DFT results

* tetragonal La₃Sb₄SrTe₄ (space group No. 99): r2SCAN+rVV10 field gradient Vzz at Sb -47.10 10²¹ V/m², asymmetry η of the gradient at Sb 0.03, frequency of ¹²¹Sb's highest NQR line 185.5 MHz